{"compound": "W(110) (clean surface)", "system": "isopropoxodimethylaluminium adsorbed on a full inhibitor layer of acetylacetone (enol) (bound by Hacac → C5H7O2* + ½ H2; 2.7 per nm²), less one molecule per cell,, 1.48 nm² cell", "method": "transition-state theory on rev-vdW-DF2//r2SCAN+rVV10", "remark": "not checked against measurements; with estimated vibrations", "Arrhenius activation energy of molecular desorption (250 °C) [eV]": 2.13, "log10 of the rate constant of molecular desorption in s⁻¹ (150 °C)": -5.5, "log10 of the rate constant of molecular desorption in s⁻¹ (250 °C)": -0.6, "log10 of the rate constant of molecular desorption in s⁻¹ (350 °C)": 2.7}
{"compound": "bare Cu(100)", "system": "butanethiol adsorbed, 1.01 nm² cell", "method": "transition-state theory on r2SCAN+rVV10", "Arrhenius activation energy of molecular desorption (250 °C) [eV]": 1.18, "log10 of the prefactor of molecular desorption in s⁻¹ (250 °C)": 17.3, "log10 of the rate constant of molecular desorption in s⁻¹ (150 °C)": 3.2, "log10 of the rate constant of molecular desorption in s⁻¹ (250 °C)": 5.9, "log10 of the rate constant of molecular desorption in s⁻¹ (350 °C)": 7.8, "log10 of the rate constant of molecular desorption in s⁻¹ (450 °C)": 9.0}
{"compound": "amorphous SiO2 with 4.1 OH per nm²", "system": "dimethylbis(methylcyclopentadienyl)hafnium adsorbed, 1.45 nm² cell", "method": "transition-state theory on ωB97M-V//r2SCAN+rVV10", "remark": "not checked against measurements; one patch of a glass that a learned potential made; the slab has a lower form", "Arrhenius activation energy of molecular desorption (250 °C) [eV]": 0.99, "log10 of the rate constant of molecular desorption in s⁻¹ (150 °C)": 5.5, "log10 of the rate constant of molecular desorption in s⁻¹ (250 °C)": 7.8, "log10 of the rate constant of molecular desorption in s⁻¹ (350 °C)": 9.3, "log10 of the rate constant of molecular desorption in s⁻¹ (450 °C)": 10.4}
{"compound": "Mo(110) (clean surface)", "system": "benzotriazole adsorbed, 1.12 nm² cell", "method": "transition-state theory on rev-vdW-DF2//r2SCAN+rVV10", "remark": "this method missed its lab check on desorption", "Arrhenius activation energy of molecular desorption (250 °C) [eV]": 3.77, "log10 of the rate constant of molecular desorption in s⁻¹ (150 °C)": -25.4, "log10 of the rate constant of molecular desorption in s⁻¹ (250 °C)": -16.8, "log10 of the rate constant of molecular desorption in s⁻¹ (350 °C)": -11.0, "log10 of the rate constant of molecular desorption in s⁻¹ (450 °C)": -6.9}
{"compound": "bare TiN(100) surface", "system": "(cyclopentadienyl)tris(dimethylamido)hafnium adsorbed, 1.16 nm² cell", "method": "transition-state theory on rev-vdW-DF2//r2SCAN+rVV10", "remark": "not checked against measurements; crowded by its periodic images", "Arrhenius activation energy of molecular desorption (250 °C) [eV]": 1.53, "log10 of the rate constant of molecular desorption in s⁻¹ (150 °C)": 5.0, "log10 of the rate constant of molecular desorption in s⁻¹ (250 °C)": 8.5, "log10 of the rate constant of molecular desorption in s⁻¹ (350 °C)": 10.8, "log10 of the rate constant of molecular desorption in s⁻¹ (450 °C)": 12.5}
{"compound": "Ru(0001) (clean surface)", "system": "Hf(NO3)4 adsorbed on a full inhibitor layer of acetic acid (bound by AcOH → C2H3O2* + ½ H2; 7.6 per nm²), less one molecule per cell,, 1.57 nm² cell", "method": "transition-state theory on optB88-vdW//r2SCAN+rVV10", "remark": "not checked against measurements; the adsorbed precursor has a lower state, perhaps behind a barrier; the adsorbed precursor is ionized, so this holds only at about one per cell; with estimated vibrations", "Arrhenius activation energy of molecular desorption (250 °C) [eV]": 0.90, "log10 of the rate constant of molecular desorption in s⁻¹ (150 °C)": 6.9, "log10 of the rate constant of molecular desorption in s⁻¹ (250 °C)": 9.0, "log10 of the rate constant of molecular desorption in s⁻¹ (350 °C)": 10.3}
{"compound": "OH-terminated amorphous HfO2 (6.7 OH nm⁻²)", "system": "HfCl4 adsorbed on a full inhibitor layer of butylphosphonic acid (bound by BuPO3H2 + OH* → PC4H10O3* + H2O; 3.3 per nm²), less one molecule per cell,, 1.19 nm² cell", "method": "transition-state theory on optB88-vdW//r2SCAN+rVV10", "remark": "not checked against measurements; one patch of a glass that a learned potential made; with estimated vibrations", "Arrhenius activation energy of molecular desorption (250 °C) [eV]": 1.81, "log10 of the rate constant of molecular desorption in s⁻¹ (150 °C)": -3.4, "log10 of the rate constant of molecular desorption in s⁻¹ (250 °C)": 0.8, "log10 of the rate constant of molecular desorption in s⁻¹ (350 °C)": 3.6}
{"compound": "amorphous Al2O3 with a surface F density of 7.2 nm⁻²", "system": "aniline adsorbed, 1.11 nm² cell", "method": "transition-state theory on HSE06-D3(BJ)//r2SCAN+rVV10", "remark": "not checked against measurements; includes a rearrangement of the surface; one patch of a glass that a learned potential made; the slab has a lower form", "Arrhenius activation energy of molecular desorption (250 °C) [eV]": 1.98, "log10 of the rate constant of molecular desorption in s⁻¹ (150 °C)": -5.4, "log10 of the rate constant of molecular desorption in s⁻¹ (250 °C)": -0.8, "log10 of the rate constant of molecular desorption in s⁻¹ (350 °C)": 2.2, "log10 of the rate constant of molecular desorption in s⁻¹ (450 °C)": 4.4}
{"compound": "a-Si3N4 with 4.3 NH2/nm² and 4.3 NH/nm²", "system": "bis(cyclopentadienyl)dimethylhafnium adsorbed on a full inhibitor layer of acetylacetone (enol) (bound by Hacac + NH2* → C5H7O2* + NH3; 3.4 per nm²), less one molecule per cell,, 1.16 nm² cell", "method": "transition-state theory on HSE06-D3(BJ)//r2SCAN+rVV10", "remark": "not checked against measurements; one patch of a glass that a learned potential made; the slab has a lower form; with estimated vibrations", "Arrhenius activation energy of molecular desorption (250 °C) [eV]": 0.68, "log10 of the rate constant of molecular desorption in s⁻¹ (150 °C)": 9.6, "log10 of the rate constant of molecular desorption in s⁻¹ (250 °C)": 11.2, "log10 of the rate constant of molecular desorption in s⁻¹ (350 °C)": 12.3}
{"compound": "hydroxylated (-111) surface of monoclinic ZrO2, with 4.5 bridging OH groups per nm²", "system": "MoO2Cl2 adsorbed on a full inhibitor layer of ethanol (bound by EtOH + OH* → C2H5O* + H2O; 4.5 per nm²), 1.33 nm² cell", "method": "transition-state theory on r2SCAN+rVV10", "remark": "not checked against measurements; with estimated vibrations", "Arrhenius activation energy of molecular desorption (400 °C) [eV]": 1.91, "log10 of the prefactor of molecular desorption in s⁻¹ (400 °C)": 18.7, "log10 of the rate constant of molecular desorption in s⁻¹ (250 °C)": 0.3, "log10 of the rate constant of molecular desorption in s⁻¹ (400 °C)": 4.4, "log10 of the rate constant of molecular desorption in s⁻¹ (550 °C)": 7.0}
{"compound": "OH-terminated amorphous Ta2O5 (4.7 OH nm⁻²)", "system": "MoO2Cl2 adsorbed on a full inhibitor layer of acetic acid (bound by AcOH + OH* → C2H3O2* + H2O; 3.9 per nm²), 1.27 nm² cell", "method": "transition-state theory on rev-vdW-DF2//r2SCAN+rVV10", "remark": "not checked against measurements; one patch of a glass that a learned potential made; the slab has a lower form; with estimated vibrations", "Arrhenius activation energy of molecular desorption (400 °C) [eV]": 1.03, "log10 of the rate constant of molecular desorption in s⁻¹ (250 °C)": 8.9, "log10 of the rate constant of molecular desorption in s⁻¹ (400 °C)": 11.1, "log10 of the rate constant of molecular desorption in s⁻¹ (550 °C)": 12.5}